| formula | symmetry | theory | net magnetization [μ_B/atom] |
|---|---|---|---|
| rhombohedral Mg2Zr2N3 | R-3m | r²SCAN+rVV10 | 0.0 |